Computed values

1. W2Co3PtNi2 (Pmm2), +0.75% uniaxial strain along [001]: PET-OMat-S (machine-learned potential) E(ε) − E(0) 0.536 meV atom⁻¹, uniaxial stress σ (positive in tension) 1.756 GPa